Calculated properties

At the r2SCAN+rVV10 level, FeGa2S5 [Pnma] shows a largest atomic magnetic moment of 3.38 μB, a J_s of 0.00 T and an energy of the lowest non-ferromagnetic order relative to the ferromagnetic state of -35 meV per magnetic atom.

At the r2SCAN level, CuCoCr₂Te₆ [P3m1] shows a density ρ of 6.60 g/cm3, an energy relative to competing phases of 28 meV per atom, a cohesive energy per atom of 3.22 eV per atom and a total DOS at the Fermi energy of 0.36 per eV per atom.

At the r2SCAN level, Sc2MoFe3 [P63/mmc] shows a heat of formation of -0.04 eV per atom.

At the r2SCAN+rVV10 level, HoMnPS [C2/m] shows a heat of formation of -1.47 eV per atom.

According to r2SCAN+U, CuO₂ [Pbca] has a bulk modulus K of 114 GPa.

At the r2SCAN level, the (011̄1) LaMn₂N₂ surface [P3̄m1] shows a work function of 2.33 eV.

According to r2SCAN, the (100) MnIrSi surface [Pnma] has a work function of 3.94 eV.

According to r2SCAN+rVV10, α-V₂O₅ [Pmmn] has a density ρ of 3.50 g/cm3 and a cohesive energy per atom of 5.94 eV per atom. When it is measured, the density is 3.36 g/cm³ (orthorhombic) and the cohesive energy is 5.56 eV per atom.

At the r2SCAN level, the (114) scheelite-type ScVO₄ surface shows a surface energy per unit area of 0.93 J m⁻².

At the PBEsol level, ZrFe2Si2 [I4/mmm] shows an average volume per atom of 13.4 Å³/atom.

According to r2SCAN, CrGe₄ [Im3̄m] has a density ρ of 6.08 g/cm3, an energy relative to competing phases of 287 meV per atom, a cohesive energy per atom of 3.52 eV per atom and a total DOS at the Fermi energy of 0.49 per eV per atom.

At the r2SCAN+rVV10 level, NiAuO₂(NO₃) [P1̄] shows a density ρ of 5.46 g/cm3, an energy relative to competing phases of 107 meV per atom and a cohesive energy per atom of 3.90 eV per atom.